Q: What does r²SCAN+rVV10 give for the reaction Si2H6(g) → SiH3* + SiH3* (dissociative adsorption; SiH3 goes to the Ge atom and SiH3 to the Sn atom) at neighbouring atoms of two dimers in one row (bare Ge and bare Sn) on otherwise H-covered Ge(001)-2×1 (2.56 nm² cell) (remark: this method missed its lab check on barriers; a lower path may exist)?
A: The transition-state energy relative to the adsorbed state is 0.53 eV, the apparent activation energy (TS relative to the separated reactants) is 0.04 eV, the reverse barrier is 2.04 eV and the maximum uphill energy along the reaction pathway, from any state to any later one is 0.53 eV.